Computed values

1. a-SiO2 slab with 4.1 surface OH per nm², reaction Ru(C6H6)(chd) → Ru(C6H6)* + chd (Ru(C6H6)(chd) = (benzene)(1,3-cyclohexadiene)ruthenium) at a full inhibitor layer of (dimethylamino)trimethylsilane (bound by SiMe3(NMe2) + H* → SiC3H9* + C2H7N; 2.8 per nm²), 1.45 nm² cell, gas at 10 Pa: transition-state theory on optB88-vdW//r²SCAN+rVV10 (remark: not checked against measurements; a higher saddle may lie on the way; from a constrained structure, not a true saddle; one patch of a glass that a learned potential made; the constraint may raise the top; the slab has a lower form; the true top may be higher; with estimated vibrations) Arrhenius activation energy for reaction from the adsorbed state (250 °C) 4.36 eV, lg(k/s⁻¹) for the reaction starting from the adsorbed state, 250 °C -29.2, base-10 logarithm of the reactive sticking coefficient, 250 °C -40.0